Computed values

rev-vdW-DF2 run on CdSn23O36 (space group #1) finished: net magnetic moment = 0.00 μB per atom
r²SCAN run on Ni12Ga4N3 (space group #229) finished: net magnetic moment = 0.00 μB per atom